Simulation summary

Al2As3In3P2 (Imm2), neutral interstitial As (As_i), 30-atom supercell; WC (remark: doubtful); net μ_spin per cell: 0.475 Bohr magnetons; largest atomic spin magnetic moment: 0.122 Bohr magnetons
L12 Fe3Ga (Pm-3m), Ir substituting for Ga, 1 in 8; GGA-PBEsol (remark: doubtful: two programs disagree under PBEsol); net μ_spin per cell: 52.23 Bohr magnetons
CuSiO3 (Pmma), Li substituting for Si, 12.5% Li; PBEsol+SOC (remark: not the ground state; doubtful: the moment doesn't fit the electron count, so bands are partly filled on this k-mesh); net μ_spin per cell: 6.285 Bohr magnetons; largest atomic spin magnetic moment: 0.618 Bohr magnetons; maximum absolute site-resolved orbital moment m_orb: 0.066 Bohr magnetons
SZn (P3m1), Zn-site Ti (Ti_Zn) (site 3 of 8), 1 in every 24 substituted; GGA-PBEsol; net μ_spin per cell: 1.953 Bohr magnetons; largest atomic spin magnetic moment: 1.308 Bohr magnetons